DFT results

| Crystal | Space group | Functional | Remark | Formation energy [eV/atom] |
|---|---|---|---|---|
| ZnSn$_3$O$_4$ | P4mm | N12 | doubtful: it includes the strain energy of another functional's geometry | -1.24 |
| CuCoSnTe$_4$ | Imma | PET-OMat-S (machine-learned potential) | - | -0.12 |
| BaSrSi$_4$ | P6/mmm | PET-OMat-S (machine-learned potential) | - | -0.33 |
| Sn$_7$S$_5$Se$_2$ | C2/m | DFT-LDA | doubtful: it includes the strain energy of another functional's geometry | -0.45 |
| MgCeNi$_2$P$_2$ | P$\bar{3}$m1 | OFR2 | - | -0.93 |
| Pb$_6$Zn$_4$Se$_4$TeS$_5$ | Pm | GGA-PBEsol | - | -0.52 |
| Sr$_2$AlNbO$_6$ | P4/mmm | DFT-LDA | doubtful: it includes the strain energy of another functional's geometry | -3.41 |
| Pt7In | Fm-3m | DFT-LDA | - | -0.19 |